Computed values

We ran GGA-PBEsol on Ca2Ga4Sr (space group Immm) and found that its Debye temperature from elastic constants is 294.5 K. When ordered GaAs0.2Sb0.8 (space group Cm) is calculated with PET-MAD-S 1.6+D3(BJ) (machine-learned potential), the Debye temperature from elastic constants is 266.2 K. When GeHgMgP4Si (space group I-4) is calculated with PET-MAD-S 1.6+D3(BJ) (machine-learned potential), the Debye temperature from elastic constants is 345.5 K. We ran GGA-PBEsol on γ-CMo (space group P-6m2) and found that its Debye temperature from elastic constants is 824.0 K. As measured, CMo (phase not stated) has a Debye temperature of 620 K. We ran GGA-PBEsol on CaCl4K2 (space group C2/m) and found that its Debye temperature from elastic constants is 227.6 K and its harmonic average of the effective mass of holes over crystal directions is 1.626 mₑ. We ran GGA-PBEsol on Ta3Ir5 (space group Amm2) and found that its Debye temperature from elastic constants is 364.5 K. We ran GGA-PBEsol on Ba2CN2Br2 (space group C2/m) and found that its Debye temperature from elastic constants is 180.4 K. When PbSr3Te4 (space group Pmmm) is calculated with GGA-PBEsol, the Debye temperature from elastic constants is 194.5 K.